Calculated properties

YGa$_3$Te$_4$ in No. 97; r2SCAN; ρ$_{calc}$: 6.218 g/cm^3; avg. NN distance r$_{NN}$: 2.898 Å; lattice parameter along the a axis: 7.896 Å; c-axis length: 6.926 Å; average first-shell bond length around the Ga site: 3.250 Å
Co3ZnFe8O16 in P-4m2; r2SCAN; maximum local spin moment: 4.120 μ_B
Sn$_3$S$_4$Se$_2$ in No. 164; PBE; m$_e$*: 0.35 m0
Cr$_2$OSBr$_2$ in No. 25; r²SCAN+rVV10; maximum local spin moment: 3.083 μ_B
Pb2ZrNbO6 in P4mm; rSCAN; density of states within about 0.2 eV of the Fermi energy: 0.255 states/eV per atom
HfZrTiN$_3$ in No. 164, ordered, space group P$\bar{3}$m1, 0% unlike pairs; MACE-MPA-0 (machine-learned potential); energy relative to the P3m1 ordering: 6.937 meV per atom
MnGeSSe in No. 31; rev-vdW-DF2; cell volume per atom: 20 Å^3/atom
Na3As-type Li$_3$P, -0.5% equibiaxial strain in (11$\bar{2}$0); PBE; lattice parameter along the a axis: 4.231 Å; c-axis length: 7.546 Å; ρ$_{calc}$: 1.466 g/cm^3; avg. NN distance r$_{NN}$: 2.474 Å; shortest Li–neighbor distance in the first coordination shell: 2.442 Å; longest Li–neighbour distance in the first coordination sphere: 2.759 Å [experiment: unstrained Li3P (hexagonal, P63/mmc): a = 4.264 Å, density 1.43 g/cm³]